formula & case & method & remark & electronic reaction energy ΔE$_{r}$ [eV] & reaction free energy at 200 °C with each gas at 1 bar [eV] & reaction free energy at 300 °C with each gas at 1 bar [eV] & reaction free energy at 400 °C with each gas at 1 bar [eV] \\
\hline
reaction Co(iPr-amd)2(g) + 2 SiH3Cl(g) → CoSi2(s) + 4 CH3CCH(g) + 2 CH3CN(g) + 8 H2(g) + N2(g) + 2 HCl(g) & iPr-amd: N,N'-diisopropylacetamidinate & rev-vdW-DF2 & this method missed its lab check, putting depositions too far uphill & 12.29 & 0.62 & -1.39 & -3.41 \\
reaction Pt(CH3)3Cp(g) + CH3CH2I(g) + 2 H2(g) → Pt(s) + CpH(g) + C2H4(g) + 3 CH4(g) + HI(g) & - & rev-vdW-DF2 & this method missed its lab check, putting depositions too far uphill & -2.22 & -3.43 & -3.69 & -3.93 \\